DFT results

[PBEsol ΔSCF on r²SCAN+rVV10 geometries] bare monoclinic HfO2(001), F atom (bonded to 2 Hf of the surface; F-surface Hf 2.06 to 2.16 Å) of reacted ClF3 (split into ClF (on O) and 2 × F (on Hf)), coverage 0.95 per nm² (remark: not checked against measurements; the surface is metastable, as it has a lower form; other products may be lower): F 1s core-level shift vs. the mean of the 3 F atoms bonded to Cl in gas-phase ClF3 = -2.73 eV